First-principles data

| Formula | Space group | System | Method | Remark | Conduction-band effective mass [m_0] | expt. |
|---|---|---|---|---|---|---|
| SiC3 | Imm2 | +1% uniaxial strain along [100] | GLLB-SC | - | 0.57 | - |
| HfTiS4 | - | sheet | PBE | doubtful | 0.42 | - |
| TaNb2AsO10 | Amm2 | - | r2SCAN | doubtful | 3.03 | - |
| Ga2CS | R3m | -1% uniaxial strain along [0001] | PBE | - | 0.32 | - |
| ordered Sn1.5Ge1.5N4 | Imm2 | - | PBEsol | - | 0.13 | - |
| KNaTaNbO6 | Pmmm | -2.4% biaxial strain in the (100) plane | vdW-DF | - | 0.40 | - |
| CrMoO6 | P21/m | - | PBE | - | 1.76 | - |
| 6H-SiC | P63mc | +5.4% shear strain between [11-20] and [0001] | GFN1-xTB (tight binding) | - | 0.65 | unstrained SiC (6H, P63mc): electron mass = 0.61 m_e |
| ordered Cd0.75Zn0.25Se | P3m1 | - | WC | - | 0.07 | - |
| AlB3N4 | Pm | -1% uniaxial strain along [100] | GLLB-SC | - | 0.68 | - |
| LiNaAs2Se4 | Cm | -2% uniaxial strain along [010] | LDA | doubtful | 0.09 | - |
| InGaN2 | P3m1 | +2.4% biaxial strain in the (0001) plane, other dimensions held | PBEsol | doubtful: the gap is so narrow that the bands may be inverted | 0.04 | - |